Calculated properties

Crystal, Space group, System, Functional, Remark, Result
"P-doped silica glass (PSG, atomic P/Si = 1/8, Si₃₂P₄O₇₄ supercell)", -, "one triplet O2 molecule, bottleneck of one cell, d(center–nearest atom) = 2.11 Å in the unperturbed host, guest–host d_min = 2.49 Å for O···O", r2SCAN on r2SCAN+rVV10 geometries, not checked against measurements; the glass is a bond-switching model; the search can miss sites where the gas takes an electron or reacts, "gas permeation barrier, taken as the maximum insertion energy along the easiest path through the glass with respect to the free gas 0.77 eV; activation energy for diffusion, from the most stable site to the top of the easiest path through the glass 0.87 eV"
O-vacancy defect in a-In-Ga-Zn-O of metal composition In:Ga:Zn = 1:2:1 (atomic), -, "model 2 (171 atoms/cell), Fermi level at E_C, reservoir ½O₂", DD-PBE0, a learned potential made the glass; not checked against measurements, "defect formation energy at the lowest-energy site, q = 0 2.60 eV"
IrAl, Pm-3m, "O trapped at a vacancy of Al, O next to 4 Al and 1 Ir, one Ir atom moved from its own site to a site of Al, including the vacancy's formation, O taken from H2O with release of H2, removed Al referred to the pure element", PBEsol on rescaled r2SCAN geometries, "not checked against measurements; the real crystal is probably full of vacancies, unlike this ideal one", heat of solution without zero-point correction 4.29 eV; energy of solution corrected for zero-point vibrations using r2SCAN frequencies 4.06 eV
HN(CH₃)₂* on tetragonal MoSi₂(110) (Mo/Si termination), -, -, rev-vdW-DF2, this method missed its lab check, "adsorption energy (negative values indicate binding) -1.37 eV; formation energy relative to CH₄(g), NH₃(g) and H₂(g) 0.52 eV"
surface step CCHCH₂CHC* + O* → CCHCHCHC* + OH* on the (111) face of iridium, -, -, rev-vdW-DF2, this method missed its lab check; a much lower path may exist, transition-state energy relative to the separately adsorbed reactants 1.28 eV
"Si(100)-(2×1), with one OH and one H on each dimer, and every OH on the same side of the row", -, "MoO2Cl2 adsorbed on a full inhibitor layer of (dimethylamino)trimethylsilane (bound by SiMe3(NMe2) + H* → SiC3H9* + C2H7N; 3.4 per nm²), 1.18 nm² cell", r2SCAN+rVV10, -, nearest-neighbour distance from the molecule's Mo to inhibitor H 3.25 angstrom; precursor Mo height relative to the top of the undisturbed layer (highest heavy atom) 2.1 angstrom
clean GaN(0001)-(2×2) surface with Ga adatoms, -, "neutral P atom on N's site, 1.05 nm² slab cell", r2SCAN+rVV10, -, "d_mean of the P–host bonds, P in the 2nd atomic layer 2.27 angstrom; mean distance from phosphorus in the sixth atomic layer to its bonded host neighbours 2.20 angstrom"
two-atom system of uncharged H and Pb in free space, -, lowest-lying electronic state obtained, scalar-relativistic r2SCAN, -, ΔE from the lowest to the next-lowest electronic configuration found at R = 0.4 Å 0.94 eV; ΔE from the lowest to the next-lowest electronic configuration found at R = 0.45 Å 0.91 eV; ΔE from the lowest to the next-lowest electronic configuration found at R = 0.5 Å 0.89 eV; ΔE from the lowest to the next-lowest electronic configuration found at R = 0.6 Å 0.82 eV; ΔE from the lowest to the next-lowest electronic configuration found at R = 0.7 Å 0.62 eV; ΔE from the lowest to the next-lowest electronic configuration found at R = 0.8 Å 0.30 eV
bare Rh(111) slab, -, "Si atom (bonded to 4 Cl) of intact adsorbed SiCl4, areal coverage of 1.01 per square nanometer", RPBE ΔSCF on r2SCAN+rVV10 geometries, "not checked against measurements; at best metastable, as a reacted form is lower", shift in Si 2p3/2 core ionisation energy (binding energy plus adsorbate-free surface work function) relative to silicon attached to 4 Cl in SiCl₄ gas -1.76 eV
"(OH + H)/Si₀.₅Ge₀.₅(100) (one Si–OH and one Ge–H per dimer, alternate sides of the row)", -, "etch step (*Ge)(*GeH)(*Si)Si(OH) + HCl(g) → (*Ge)(*GeH)(*Si)SiCl + H2O(g) (HCl replacing OH), initial d(Si–O) = 1.66 Å, d(Si–Si) = 2.36 Å, d(Si–Ge) = 2.40 and 2.47 Å at the reacting Si, 1.66 Å bond cleaved, 1.22 nm² supercell", HSE06-D3(BJ)//r2SCAN+rVV10 with a CCSD(T) cluster correction, not checked against measurements; one random arrangement of the alloy, energy of adsorption before reaction (negative = favourable) -0.41 eV; overall reaction energy (isolated reactants to isolated products) -0.23 eV; energy of the adsorbed products relative to the separated reactants -0.60 eV; desorption energy of the gas-phase product 0.37 eV
gaseous TaMe3, -, name: trimethyltantalum, PBE0-D3(BJ)//ωB97X-D3(BJ), a ground state's spin is unsure, singlet–triplet electronic energy gap (E_T − E_S) -0.01 eV
CuAu-ordered GaAlAs₂, P4̄m2, "ruthenium atom occupying a gallium lattice site, atomically ordered alloy", G0W0@r2SCAN + r2SCAN relaxation energies, less sure for a partly filled d or f shell; not converged with the cell's size; not checked against measurements, (+1/0) CTL above the VBM 0.96 eV
an isolated pair of neutral Pd and Te atoms, -, "lowest electronic state found, head-on collision, by centre-of-mass energy", scalar-relativistic LDA, not checked against measurements, minimum approach distance at an energy of 1000 eV 0.716 angstrom; minimum approach distance at an energy of 3000 eV 0.519 angstrom
β-Si₃N₄ (0001) with surface densities of 6.0 nm⁻² for NH₂ and 6.0 nm⁻² for NH, -, "F atom (bonded to Si of the surface; accepting an H bond from N) of reacted MoF6 (split into F5H2MoN (with NH2 from the slab, with no bond to the surface) and F (on Si)), areal coverage of 0.67 per square nanometer", r2SCAN+rVV10, other products may be lower, adsorbate–substrate bond distance d(F–Si) 1.60 angstrom; hydrogen-bond distance to the H of the donor N–H group 2.07 angstrom; vertical offset Δz from the highest non-H atom of the pre-adsorption surface -0.2 angstrom
a-In–Ga–Zn–O with cation ratio In:Ga:Zn = 3:1:2, -, "In atom (bonded to 5 O at 2.07 to 2.23 Å), defect-free quenched configuration #5", r²SCAN, "such values missed their lab check, which had only other elements; a learned potential made the glass", ¹¹⁵In quadrupole coupling C_Q (eQV_zz/h) 324 MHz; electric-field-gradient (EFG) asymmetry η 0.39
V_O defect in the vicinity of the polar-face 4H-SiC/nitrided SiO₂ interface, -, "0.6 Å into the amorphous SiO2 from interface 2, the C face, (000-1), of 4H-SiC against nitrided SiO2, at a site bonded to 1 C + 1 Si", TASK, one site in one model; the same calculation in HSE06 missed its lab check, defect effective U parameter centered on charge state -1 -1.45 eV
the reaction SiIN(C(CH3)(NCH(CH3)2))(CH(CH3)2)* → iPr-amd* + SiI* on Si-terminated CoSi2(111), -, "iPr-amd: N,N'-diisopropylacetamidinate", rev-vdW-DF2, this method missed its lab check, activation energy from the adsorbed reactant 1.24 eV
Ta_4 on TiN(111) whose next N layer is fully replaced by O, -, "lowest-energy isomer identified, without surface reaction", RPBE, "the same calculation in r2SCAN+rVV10 missed its lab check; a much lower form may have been missed; a larger cell may hold a lower, longer shape; rests on an intact structure that is metastable against reacting with the surface; an idealized termination", "average adatom–adatom binding energy per atom of the cluster, isolated-adatom reference (positive = attractive) -0.23 eV; E_detach (one atom to an isolated adatom) 0.18 eV; formation energy per metal atom (reference: bulk metal) 2.43 eV; cluster binding energy per atom with respect to atoms in vacuum (> 0 if bound) 5.05 eV; E_2 + E_2 − E_N (adsorbed clusters, N the total number of atoms) 2.84 eV"
gaseous Ru(CO), -, name: carbonylruthenium, ωB97X-D3(BJ), -, "harmonic vibrational wavenumber (mode 1 of 4, in increasing order) 376 cm⁻¹; harmonic vibrational wavenumber (mode 2 of 4, in increasing order) 377 cm⁻¹; harmonic vibrational wavenumber (mode 3 of 4, in increasing order) 545 cm⁻¹; harmonic vibrational wavenumber (mode 4 of 4, in increasing order) 2048 cm⁻¹"
•Si≡Si3 defect near the Al₂O₃/Si(001) interface, -, "0.9 Å into the Si from interface 1, the upper (001) face of Si against Al2O3, total charge 0, reaction: Si-H → bare Si + H in a nearby bond", r²SCAN, one path at one site in one model; the same calculation in HSE06 missed its lab check, forward energy barrier 1.90 eV
an isolated pair of neutral Ti and Fe atoms, -, "lowest electronic state found, relative to the separate atoms", scalar-relativistic LDA, not checked against measurements, interaction energy at a separation of 1.1 Å 20.81 eV; interaction energy at a separation of 1.2 Å 7.344 eV; interaction energy at a separation of 1.3 Å -0.257 eV; interaction energy at a separation of 1.4 Å -4.213 eV; interaction energy at a separation of 1.5 Å -6.007 eV
amorphous In-Zn-O with In:Zn = 1:2, -, "O atom (bonded to 1 In and 3 Zn at 1.99 to 2.33 Å), defect-free quenched configuration #1", HSE06 on r2SCAN geometries, such values missed their lab check; a learned potential made the glass, NQCC C_Q for ¹⁷O -2.59 MHz
cubic copper (Cu), Fm3̄m, "[112̄] shear on (111) at fixed hydrostatic p = 4 GPa, other σ_ij relaxed, σ and ε taken with respect to the unsheared state at p", r²SCAN, -, strain normal to the shear plane at 15.8% shear strain 0.2 %; strain normal to the shear plane at 17.5% shear strain 0.2 %
elementary step SiH₂Cl* → SiH₂* + Cl* on the Si-terminated (011) surface of IrSi (axes b < a < c), -, -, RPBE//rev-vdW-DF2, not checked against measurements, reaction energy with each species adsorbed separately -0.33 eV
adsorbed SiH₄ on bare Re(0001), -, "adsorbed as the whole molecule, 0.95 per square nanometre", RPBE, "partly dissociated, with a bond stretched by over 18%", d_min(Si_ads-Re_surf) 2.48 angstrom
rock-salt magnesia, -, argon interstitial, r²SCAN, -, "nearest-neighbour Ar–O distance, charge state 0 2.14 angstrom"
the reaction Cu(P(CH3)3)(acac)(g) + 3 AlH3(N(CH3)3)(g) → CuAl2(s) + AlH2(acac)(g) + 3 N(CH3)3(g) + P(CH3)3(g) + 7/2 H2(g), -, acac: acetylacetonate, ωB97M(2) with measured sublimation enthalpies and rev-vdW-DF2's formation energy of the solid, the same calculation in ωB97M-V missed its lab check, reaction enthalpy at 298 K -1.16 eV
α-quartz SiO₂(0001) slab with a geminal hydroxyl coverage of 9.7 OH/nm², -, "ordered monolayer of the aminosilane C22H49NSi (O-H* + R-SiMe2(NMe2) → O-SiMe2R* + HNMe2, R = octadecyl)", r2SCAN+rVV10 on rev-vdW-DF2 geometries, this kind of calculation missed its lab check, "most stable coverage by energy per molecule (among 1.95, 2.44 and 3.25) 1.95 molecules/nm²"
fluorinated silicate glass (SiOF) containing 7 at.% F (Si₃₆F₈O₆₈ cell), -, "one Cl2 molecule, diffusion bottleneck of a single cell, in an Si8O8 ring, centered 2.44 Å from the closest atom of the guest-free glass, closest contact d(Cl–O) = 2.84 Å", rev-vdW-DF2 on r2SCAN+rVV10 geometries, not checked against measurements; the glass is a bond-switching model, "gas permeation barrier, taken as the maximum insertion energy along the easiest path through the glass with respect to the free gas 0.98 eV; activation energy for diffusion, from the most stable site to the top of the easiest path through the glass 1.42 eV"
reaction RuCp2* + H* → Ru(Cp)* + CpH* on Al-terminated RuAl(100), -, -, r2SCAN+rVV10//rev-vdW-DF2, "the same calculation in rev-vdW-DF2 missed its lab check; the path may rise further; only an estimate, as no saddle converged", transition-state energy relative to the separately adsorbed reactants 1.78 eV
an interstitial N2 molecule in amorphous Ga-Zn oxide (Ga:Zn = 1:1), -, "charge 0, as an N2 molecule, with N bonded to no metal, and N bonded to Zn at 2.29 Å", r²SCAN, a learned potential made the glass, "N–N bond length 1.094 angstrom; highest local vibrational mode frequency of the defect (harmonic, frozen host) 2382 cm⁻¹; mean atoms-in-molecules (AIM) charge of that nitrogen -0.04 e"
V_O near the interface of m-ZrO₂ (001) over amorphous SiO₂, -, "distance from interface 1 into m-ZrO₂: 1.5 Å, site bonded to 3 zirconium atoms", HSE06, one site in one model; shallow levels aren't counted; includes a wider rearrangement of the stack, stable charge q for E_F at the VBM of monoclinic ZrO₂ 2 e; lowest-energy charge state with E_F at the CBM of monoclinic ZrO₂ -1 e